According to r2SCAN, the (110) surface of Cs3CoH6 (space group Fm-3m) (6.2 Å film) has a surface formation energy of 0.28 J/m^2. According to OFR2, BaPdGe2 (space group R-3m) (remark: doubtful: it includes the strain energy of another functional's geometry) has a formation energy of -0.65 eV atom⁻¹. At the HSE12s level, the (10-11) surface of Nb₁₀Ge₇ (space group P-31m, No. 162) (8.4 Å film) shows a work function φ of 3.86 eV. At the LDA level, the (100) surface of CuTiGeSi (space group P4/nmm, No. 129) (5.4 Å film) shows a calculated E_g of 0.00 eV. At the TM level, the (111) surface of L12 InPt₃ (space group Pm-3m, No. 221) (9.2 Å film) shows a work function φ of 4.91 eV. According to r²SCAN+SOC, the (110) surface of La4Sc (space group I4/mmm) (7.7 Å film) has a D(E) averaged from about 0.2 eV below to about 0.2 eV above E_F of 1.788 states/eV per atom. According to MS-PBEl, the (10-10) surface of hexagonal CoS (8.6 Å film) (remark: doubtful: it includes the strain energy of another functional's geometry) has a surface formation energy of 0.58 J/m^2. According to HSE06, a neutral F vacancy (next to 1 Mg and 1 Mn) in MgMn2P2O8F2 (space group P1) (30-atom cell) has a calculated largest gap near E_F of 2.208 eV, a calculated gap between the highest occupied and lowest unoccupied levels of 2.208 eV, a net spin magnetisation per cell of 17 μ_B and a largest single-site spin moment (m_max) of 4.247 μ_B. According to r2SCAN, a neutral Ge vacancy (site 3 of 3) in Sn3SiGe4 (space group Amm2) (32-atom cell) has a D(E) averaged from about 0.4 eV below to about 0.4 eV above E_F of 0.205 states/eV per atom. According to HSE06, a neutral vacancy on the S sublattice (site 1 of 3) in Zn₅CdS₃Se₃ (space group R3, No. 146) (24-atom cell) has a calculated largest gap near E_F of 2.344 eV and a calculated gap between the highest occupied and lowest unoccupied levels of 2.344 eV. At the r2SCAN level, B replacing C (site 1 of 3) in Ti₅ZrC₆ (space group P-3m1, No. 164) (1 in 24) shows a substitutional energy of 1.42 eV. At the SG4 level, Na replacing Zr in Ir₅ZrP (space group P4/mmm, No. 123) (1 in 4) shows a D(E) averaged from about 0.4 eV below to about 0.4 eV above E_F of 0.751 states/eV per atom. At the WC level, Cl substituting for O (5-fold site) in Rb2Sb2Al2O7 (space group P-3m1) (1 in 14) shows a net spin magnetisation per cell of 1 μ_B and a largest single-site spin moment (m_max) of 0.594 μ_B. According to HISS, a 2D sheet of HfSn₂F₈ (space group C2/m, No. 12) (2 layers) (remark: doubtful) has a hole conductivity effective mass (directional harmonic mean) of 2.188 m0. According to HSE06, ZrMn₂Ge₂ (space group I4/mmm, No. 139) has a calculated E_g of 0.00 eV. According to LDA, Ga₉ZrSc₂ (space group P4/mmm, No. 123) has a D(E) averaged from about 0.4 eV below to about 0.4 eV above E_F of 0.357 states/eV per atom.